{"formula": "BP", "sg": "F-43m", "case": "Ge on P's site at the coherent twin boundary on (111), a rotation twin, charge -1", "xc": "PBEsol on rescaled r²SCAN geometries (VASP)", "remark": "not checked against measurements; uncertain by about 0.005 eV from the potential step across the fault", "dopant segregation energy at the site closest to the fault plane, taken from the side of the polar fault with the lower dopant energy, negative values meaning segregation is favored [eV]": -0.088}
{"formula": "Ge", "sg": "P63/mmc", "case": "B on Ge's site at the I3 (T2) stacking fault on (0001), charge -1", "xc": "HSE06 on r²SCAN geometries (VASP)", "remark": "not checked against measurements", "ΔE_seg (site adjacent to the fault plane, nearest position, negative = segregation favored) [eV]": -0.009, "segregation energy at the lowest-energy site near the fault (negative = bound) [eV]": -0.055}
{"formula": "Co/Si-terminated CoSi(100) with one Si atom 3.0 Å below the surface replaced by Mo", "xc": "rev-vdW-DF2", "remark": "this method missed its lab check on pure metals", "solute segregation energy (zero at the corresponding site 4.4 Å deep, negative where this site is more stable) [eV]": -0.05}
{"formula": "BAs", "sg": "F-43m", "case": "Sn on As's site at the coherent twin boundary on (111), a rotation twin, charge -1", "xc": "r²SCAN (VASP)", "remark": "not checked against measurements; uncertain by about 0.005 eV from the potential step across the fault", "dopant segregation energy at the site closest to the fault plane, taken from the side of the polar fault with the lower dopant energy, negative values meaning segregation is favored [eV]": -0.085}
{"formula": "SiC", "sg": "P63mc", "case": "Zr on Si's site at the triple Shockley stacking fault (5,3) on (0001), 4H polytype, Zhdanov numbers counted towards the Si face, charge 0", "xc": "PBEsol on rescaled r²SCAN geometries (VASP)", "remark": "not checked against measurements", "ΔE_seg = E(site nearest fault plane) − E(bulk cubic site) [eV]": 0.166, "energy of segregation from the cubic site of the bulk crystal to the preferred site close to the fault (negative when bound) [eV]": 0.013}
{"formula": "GaAs", "sg": "F-43m", "case": "interstitial Na at the antiphase boundary on (110), after sliding sideways from the ideal structure, charge +1", "xc": "PBEsol on rescaled r²SCAN geometries (VASP)", "remark": "not checked against measurements", "segregation energy at the lowest-energy site in the fault (negative = bound) [eV]": -0.010, "segregation energy at the lowest-energy site near the fault (negative = bound) [eV]": -0.084}
{"formula": "GaN", "sg": "P63mc", "case": "As on N's site at the extrinsic stacking fault on (0001), charge 0", "xc": "PBEsol on r²SCAN geometries", "remark": "not checked against measurements", "ΔE_seg (site adjacent to the fault plane, nearest position, negative = segregation favored) [eV]": -0.070, "segregation energy at the lowest-energy site near the fault (negative = bound) [eV]": -0.082}
{"formula": "InAs", "sg": "F-43m", "case": "As on In's site at the intrinsic stacking fault on (111), charge 0", "xc": "HSE06 on r²SCAN geometries (VASP)", "remark": "not checked against measurements", "ΔE_seg (site adjacent to the fault plane, nearest position, negative = segregation favored) [eV]": -0.051}
{"formula": "C", "sg": "Fd-3m", "case": "Se on C's site at the coherent twin boundary on (111), charge 0", "xc": "r2SCAN", "remark": "not checked against measurements; a lower structure may be missing", "ΔE_seg (site adjacent to the fault plane, nearest position, negative = segregation favored) [eV]": -0.435, "change in fault energy per 1% of sites, estimated for a dilute random solid solution [mJ/m²]": -6.8}
{"formula": "ScAl3", "sg": "Pm-3m", "case": "Al on Sc's site at the antiphase boundary on (111), with a shift of 1/2[1-10]", "xc": "RPBE on rescaled r²SCAN geometries (VASP)", "remark": "not checked against measurements; the reference site may not be converged", "ΔE_seg (site adjacent to the fault plane, nearest position, negative = segregation favored) [eV]": -0.650}
{"formula": "W", "sg": "Im-3m", "case": "S on W's site at the top of the slip by 1/2[1-11] on (110)", "xc": "PBEsol on r²SCAN geometries", "remark": "not checked against measurements; a lower structure may be missing", "ΔE_seg (site adjacent to the fault plane, nearest position, negative = segregation favored) [eV]": -1.076}
{"formula": "Ru", "sg": "P63/mmc", "case": "Nb on Ru's site at the I1 stacking fault on (0001)", "xc": "RPBE on r²SCAN geometries", "remark": "not checked against measurements", "ΔE_seg (site adjacent to the fault plane, nearest position, negative = segregation favored) [eV]": -0.155}
{"formula": "Ta", "sg": "Im-3m", "case": "Sn on Ta's site at the top of the slip by 1/2[1-11] on (110)", "xc": "RPBE on r²SCAN geometries", "remark": "not checked against measurements", "ΔE_seg (site adjacent to the fault plane, nearest position, negative = segregation favored) [eV]": -0.075}
{"formula": "Mo", "sg": "Im-3m", "case": "Zr on Mo's site at the top of the slip by 1/2[1-11] on (110)", "xc": "PBEsol on r²SCAN geometries", "remark": "not checked against measurements", "ΔE_seg (site adjacent to the fault plane, nearest position, negative = segregation favored) [eV]": -0.235}
{"formula": "Cu", "sg": "Fm-3m", "case": "Au on Cu's site at the coherent twin boundary on (111)", "xc": "RPBE on r²SCAN geometries", "remark": "not checked against measurements", "ΔE_seg (site adjacent to the fault plane, nearest position, negative = segregation favored) [eV]": -0.007}
{"formula": "InSb", "sg": "F-43m", "case": "S on Sb's site at the intrinsic stacking fault on (111), charge +1", "xc": "HSE06 on r²SCAN geometries (VASP)", "remark": "not checked against measurements; the reference site may not be converged; uncertain by about 0.005 eV from the potential step across the fault", "dopant segregation energy at the site closest to the fault plane, taken from the side of the polar fault with the lower dopant energy, negative values meaning segregation is favored [eV]": -0.018}
{"formula": "Si", "sg": "Fd-3m", "case": "interstitial Pt at the coherent twin boundary on (111), charge 0", "xc": "HSE06 on r²SCAN geometries (VASP)", "remark": "not checked against measurements", "segregation energy at the lowest-energy site in the fault (negative = bound) [eV]": -0.192}
{"formula": "Al", "sg": "Fm-3m", "case": "Ta on Al's site at the intrinsic stacking fault on (111)", "xc": "RPBE on rescaled r²SCAN geometries (VASP)", "remark": "not checked against measurements; the reference site may not be converged", "ΔE_seg (site adjacent to the fault plane, nearest position, negative = segregation favored) [eV]": -0.056}
{"formula": "Au", "sg": "Fm-3m", "case": "As on Au's site at the top of the slip by 1/6[11-2] on (111)", "xc": "r2SCAN", "remark": "not checked against measurements", "ΔE_seg (site adjacent to the fault plane, nearest position, negative = segregation favored) [eV]": -0.067, "change in fault energy per 1% of sites, estimated for a dilute random solid solution [mJ/m²]": -2.7}
{"formula": "ZnO", "sg": "P63mc", "case": "Mg on Zn's site at the I2 stacking fault on (0001), charge 0", "xc": "r2SCAN", "remark": "not checked against measurements", "ΔE_seg (site adjacent to the fault plane, nearest position, negative = segregation favored) [eV]": 0.023, "segregation energy at the lowest-energy site near the fault (negative = bound) [eV]": 0.001, "change in fault energy per 1% of sites, estimated for a dilute random solid solution [mJ/m²]": 0.9}
{"formula": "AlAs", "sg": "F-43m", "case": "C on As's site at the intrinsic stacking fault on (111), charge -1", "xc": "r2SCAN", "remark": "not checked against measurements", "dopant segregation energy at the site closest to the fault plane, taken from the side of the polar fault with the lower dopant energy, negative values meaning segregation is favored [eV]": 0.047, "minimum segregation energy over sites near the planar fault, for the side of the polar fault on which the defect has the lower energy, negative if bound to the fault [eV]": 0.018}
{"formula": "Sn in place of one Si atom 3.1 Å below the Ni-terminated δ-Ni2Si(100) surface", "case": "axes b < a < c", "xc": "r²SCAN+rVV10 on rescaled rev-vdW-DF2 geometries", "remark": "the same calculation in rev-vdW-DF2 missed its lab check on pure metals", "solute segregation energy (zero at the corresponding site 3.5 Å deep, negative where this site is more stable) [eV]": 0.04}
{"formula": "Ag", "sg": "Fm-3m", "case": "Bi on Ag's site at the top of the slip by 1/6[11-2] on (111)", "xc": "r2SCAN", "remark": "not checked against measurements", "ΔE_seg (site adjacent to the fault plane, nearest position, negative = segregation favored) [eV]": -0.105, "change in fault energy per 1% of sites, estimated for a dilute random solid solution [mJ/m²]": -3.1}
{"formula": "AlN", "sg": "P63mc", "case": "interstitial H at the inversion domain boundary of the type IDB* on (10-10), charge +1", "xc": "HSE06 on r²SCAN geometries", "remark": "not checked against measurements", "segregation energy at the lowest-energy site in the fault (negative = bound) [eV]": -0.512}
{"formula": "one boron atom incorporated substitutionally on the titanium sublattice 4.2 Å beneath the C49-TiSi2(021) surface terminated by silicon", "case": "axes a < c < b, B relaxes off the site", "xc": "BEEF-vdW on rescaled rev-vdW-DF2 geometries", "remark": "the same calculation in rev-vdW-DF2 missed its lab check on pure metals; the real surface would probably be partly covered by its own adatoms; metastable, as a structure with a displaced host atom lies lower; reference state: a host atom moved far off its site", "solute segregation energy (zero at the corresponding site 4.5 Å deep, negative where this site is more stable) [eV]": 0.24}
{"formula": "InP", "sg": "F-43m", "case": "Cd on In's site at the coherent twin boundary on (111), a rotation twin, charge -1", "xc": "HSE06 on r²SCAN geometries (VASP)", "remark": "not checked against measurements; uncertain by about 0.005 eV from the potential step across the fault", "dopant segregation energy at the site closest to the fault plane, taken from the side of the polar fault with the lower dopant energy, negative values meaning segregation is favored [eV]": 0.002, "minimum segregation energy over sites near the planar fault, for the side of the polar fault on which the defect has the lower energy, negative if bound to the fault [eV]": -0.001}
{"formula": "MoSi2", "sg": "I4/mmm", "case": "Si on Mo's site at the stacking fault on (110), with a shift of 1/4[1-11]", "xc": "RPBE on r²SCAN geometries", "remark": "not checked against measurements; the reference site may not be converged", "ΔE_seg (site adjacent to the fault plane, nearest position, negative = segregation favored) [eV]": -0.503}
{"formula": "B in place of one Co atom 0.2 Å below the Al/Co-terminated CoAl(110) surface", "xc": "BEEF-vdW on rescaled rev-vdW-DF2 geometries", "remark": "the same calculation in rev-vdW-DF2 missed its lab check on pure metals; reference state: run without spin, though it may be magnetic", "solute segregation energy (zero at the corresponding site 4.1 Å deep, negative where this site is more stable) [eV]": -1.34}
{"formula": "Sc in place of one Co atom 0.7 Å below the Si-terminated CoSi2(111) surface", "case": "Sc relaxes off the site", "xc": "BEEF-vdW on rescaled rev-vdW-DF2 geometries", "remark": "the same calculation in rev-vdW-DF2 missed its lab check on pure metals; the thin clean slab is slightly more stable with its upper planes slid; metastable, as a structure with a displaced host atom lies lower; reference state: a host atom moved far off its site", "solute segregation energy (zero at the corresponding site 3.8 Å deep, negative where this site is more stable) [eV]": -1.21}
{"formula": "InN", "sg": "P63mc", "case": "Mg on In's site at the I2 stacking fault on (0001), charge -1", "xc": "HSE06 on r²SCAN geometries", "remark": "not checked against measurements", "dopant segregation energy at the site closest to the fault plane, taken from the side of the polar fault with the lower dopant energy, negative values meaning segregation is favored [eV]": 0.112, "minimum segregation energy over sites near the planar fault, for the side of the polar fault on which the defect has the lower energy, negative if bound to the fault [eV]": 0.016}
{"formula": "AlP", "sg": "F-43m", "case": "Fe on Al's site at the intrinsic stacking fault on (111), charge 0", "xc": "r2SCAN", "remark": "not checked against measurements", "ΔE_seg (site adjacent to the fault plane, nearest position, negative = segregation favored) [eV]": 0.004, "segregation energy at the lowest-energy site near the fault (negative = bound) [eV]": -0.010, "change in fault energy per 1% of sites, estimated for a dilute random solid solution [mJ/m²]": 0.1}
{"formula": "GaP", "sg": "F-43m", "case": "Al on Ga's site at the coherent twin boundary on (111), a rotation twin, charge 0", "xc": "r²SCAN (VASP)", "remark": "not checked against measurements", "ΔE_seg (site adjacent to the fault plane, nearest position, negative = segregation favored) [eV]": 0.000, "segregation energy at the lowest-energy site near the fault (negative = bound) [eV]": -0.008}